DFT results

amorphous Ga-Zn-O with Ga:Zn = 5:1, Ga atom (neighbours O at 1.88, 1.89, 1.90 and 2.10 Å; nearest metal Ga at 2.74 Å; 1.93 Å from the defect) with the most spin in its sphere at an O vacancy (charge +1; the missing O was bonded to 3 Ga and 1 Zn; nearest metals Ga at 1.6 Å, Ga at 1.9 Å, Zn at 2.6 Å, Ga at 2.8 Å and Ga at 3.6 Å) | r2SCAN (remark: a learned potential made the glass; this form is never the stable one in HSE06) | s-channel spin population in the atom's projector augmented-wave sphere: 0.053 electrons | p-orbital spin population in the atom's PAW sphere: 0.078 electrons | d component of the site-projected spin magnetisation (PAW sphere): 0.014 electrons
amorphous oxide with a metal composition of In:Ga:Zn = 1:4:1, Ga atom (neighbours O at 1.79, 1.81 and 1.83 Å; nearest metal Ga at 2.92 Å; 1.91 Å from the defect) at an O vacancy (charge +1; the missing O was bonded to 2 Ga and 1 Zn; nearest metals Ga at 1.8 Å, Ga at 1.9 Å, Zn at 2.2 Å, Zn at 3.6 Å and Zn at 3.7 Å) | HSE06 on r2SCAN geometries (remark: a learned potential made the glass; this form is never the stable one in HSE06) | s-channel spin population in the atom's projector augmented-wave sphere: 0.029 electrons | p-orbital spin population in the atom's PAW sphere: 0.055 electrons | d component of the site-projected spin magnetisation (PAW sphere): 0.012 electrons